Simulation summary

ferroelectric o-phase (Pca21) ZrO₂ (001) layer between two grounded Mo (110) contacts, 8 cation planes thick, bcc Mo strained to fit the film, abrupt single-domain model, polarization counted from cubic fluorite, with 1 O removed for each outermost cation at its top interface, polarized toward the top interface; r²SCAN+rVV10 (remark: not checked against measurements); shift of the top interface's electron barrier from the stoichiometric interface's -0.96 eV
ferroelectric o-phase (Pca21) ZrO₂ (111) layer between two grounded Ru (0001) contacts, 6 cation planes thick, hcp Ru strained to fit the film, abrupt single-domain model, polarization counted from cubic fluorite, with 1 O removed for each outermost cation at its top interface, polarized away from the top interface; LDA on r²SCAN+rVV10 geometries (remark: not checked against measurements); shift of the top interface's electron barrier from the stoichiometric interface's -0.20 eV
shorted MFM stack of RuAl(110)/o-Hf₀.₅Zr₀.₅O₂(001) (Pca21)/RuAl(110), 8 cation planes, ordered alloy, CsCl-type RuAl matched to film, abrupt, single domain, P from cubic fluorite, H added at 1/2 per outermost cation at the top interface, polarized toward the top interface; LDA on r²SCAN+rVV10 geometries (remark: not checked against measurements); shift of the top interface's electron barrier from the stoichiometric interface's 0.23 eV
Mo(110)/wz-Al₀.₆₇Sc₀.₃₃N(0001)/Mo(110) heterostructure under short-circuit conditions, 8 cation planes thick, ordered alloy with zigzag chains of the rarer cation, bcc Mo strained to fit the film, single domain, with 1/3 F added for each outermost cation at its top interface, polarized away from the top interface; LDA on r²SCAN+rVV10 geometries (remark: not checked against measurements; an interface reacted); shift of the top interface's electron barrier from the stoichiometric interface's 0.02 eV
wurtzite Al₀.₆₇Sc₀.₃₃N(0001) film sandwiched between Ti-terminated TiN(111) electrodes under short-circuit conditions, 8 cation planes thick, ordered alloy with zigzag chains of the rarer cation, rock-salt TiN strained to fit the film, single domain, with In in place of all the outermost cations at its top interface, polarized toward the top interface; RPBE on r²SCAN+rVV10 geometries (remark: not checked against measurements; the electrode is strained by up to 5.6%; an interface reacted); shift of the top interface's electron barrier from the stoichiometric interface's -0.64 eV
ferroelectric o-phase (Pca21) Hf₀.₅Zr₀.₅O₂ (001) layer between two grounded Mo (110) contacts, 8 cation planes thick, ordered alloy, bcc Mo strained to fit the film, abrupt single-domain model, polarization counted from cubic fluorite, with 1/6 O removed for each outermost cation at its top interface, polarized toward the top interface; TASK on r²SCAN+rVV10 geometries (remark: not checked against measurements); shift of the top interface's electron barrier from the stoichiometric interface's 0.14 eV
orthorhombic (Pca2_1) Hf₀.₅Zr₀.₅O₂(001) ferroelectric capacitor with Ta-terminated TaN(111) electrodes at zero bias, monodomain ordered-alloy film 8 cation layers thick, rock-salt TaN strained into registry with it, atomically sharp interfaces, cubic fluorite taken as zero polarization, F added to the top interface at 1/2 per outermost cation, Pup state (toward the top electrode); r²SCAN+rVV10 (remark: not checked against measurements; an electrode reconstructed; an electrode reconstructed in the reference capacitor); shift of the top interface's electron barrier from the stoichiometric interface's -1.06 eV
ferroelectric o-phase (Pca21) Hf₀.₅Zr₀.₅O₂ (111) layer between two grounded Ru (0001) contacts, 6 cation planes thick, ordered alloy, hcp Ru strained to fit the film, single domain, polarization counted from cubic fluorite, with Ga in place of all the outermost cations and 1/2 O removed for each outermost cation at its top interface, polarized toward the top interface; LDA on r²SCAN+rVV10 geometries (remark: not checked against measurements; an interface reacted); shift of the top interface's electron barrier from the stoichiometric interface's 0.64 eV
Pt(111)/wz-AlN(0001)/Pt(111) heterostructure under short-circuit conditions, 8 cation planes thick, fcc Pt strained to fit the film, single domain, with 1/3 F added for each outermost cation at its top interface, polarized toward the top interface; RPBE on r²SCAN+rVV10 geometries (remark: not checked against measurements; an electrode reconstructed; an electrode reconstructed in the reference capacitor); shift of the top interface's electron barrier from the stoichiometric interface's -0.55 eV
a shorted capacitor of polar (Pca21) HfO2 (111) between Ru(0001) electrodes, 6 cation planes thick, hcp Ru strained to fit the film, abrupt single-domain model, polarization counted from cubic fluorite, with 1 O removed for each outermost cation at its top interface, polarized away from the top interface; RPBE on r²SCAN+rVV10 geometries (remark: not checked against measurements); shift of the top interface's electron barrier from the stoichiometric interface's -0.22 eV
orthorhombic (Pca2_1) Hf₀.₅Zr₀.₅O₂(001) ferroelectric capacitor with O-terminated IrO₂(100) electrodes at zero bias, 8 cation planes thick, ordered alloy, rutile IrO2 strained to fit the film, abrupt single-domain model, polarization counted from cubic fluorite, with 1/2 O removed for each outermost cation at its top interface, polarized toward the top interface; TASK on r²SCAN+rVV10 geometries (remark: not checked against measurements; an electrode reconstructed; the film became distorted at an interface; the reference film became distorted at an interface); shift of the top interface's electron barrier from the stoichiometric interface's -0.05 eV
orthorhombic (Pca2_1) Hf₀.₅Zr₀.₅O₂(001) ferroelectric capacitor with O-terminated RuO₂(100) electrodes at zero bias, 8 cation planes thick, ordered alloy, rutile RuO2 strained to fit the film, abrupt single-domain model, polarization counted from cubic fluorite, with 1 O added for each outermost cation at its top interface, polarized away from the top interface; RPBE on r²SCAN+rVV10 geometries (remark: not checked against measurements; sensitive to spin; sensitive to spin in the reference capacitor; the reference film became distorted at an interface); shift of the top interface's electron barrier from the stoichiometric interface's 0.19 eV
a shorted capacitor of polar (Pca21) HfO2 (001) between Mo(110) electrodes, 8 cation planes thick, bcc Mo strained to fit the film, abrupt single-domain model, polarization counted from cubic fluorite, with 1/2 O added and 1/2 H added for each outermost cation at its top interface, polarized away from the top interface; LDA on r²SCAN+rVV10 geometries (remark: not checked against measurements); shift of the top interface's electron barrier from the stoichiometric interface's -0.02 eV
polar o-phase (Pca21) Hf₀.₅Zr₀.₅O₂ (111) layer between two grounded Pt (111) contacts, 6 cation planes thick, ordered alloy, fcc Pt strained to fit the film, abrupt single-domain model, polarization counted from cubic fluorite, with 1/2 O removed and 1/2 N added for each outermost cation at its top interface, polarized away from the top interface; LDA on r²SCAN+rVV10 geometries (remark: not checked against measurements; an electrode reconstructed in the reference capacitor); shift of the top interface's electron barrier from the stoichiometric interface's -0.30 eV
orthorhombic (Pca2_1) ZrO₂(001) ferroelectric capacitor with Ti-terminated TiN(111) electrodes at zero bias, 8 cation planes thick, rock-salt TiN strained to fit the film, abrupt single-domain model, polarization counted from cubic fluorite, with 1/2 O removed for each outermost cation at its top interface, polarized toward the top interface; r²SCAN+rVV10 (remark: not checked against measurements; a band edge is near the Fermi level in r2SCAN+rVV10, so carriers may spill into the film; electrons in the film probably pin an interface's barrier; a band edge is near the Fermi level in r2SCAN+rVV10, so carriers may spill into the film in the reference capacitor; electrons in the film probably pin an interface's barrier in the reference capacitor); shift of the top interface's electron barrier from the stoichiometric interface's -0.03 eV
a shorted capacitor of polar (Pca21) Hf0.5Zr0.5O2 (001) between W(110) electrodes, 8 cation planes thick, ordered alloy, bcc W strained to fit the film, abrupt single-domain model, polarization counted from cubic fluorite, with Zr in place of all the outermost cations at its top interface, polarized toward the top interface; PBEsol on r²SCAN+rVV10 geometries (remark: not checked against measurements); shift of the top interface's electron barrier from the stoichiometric interface's 0.08 eV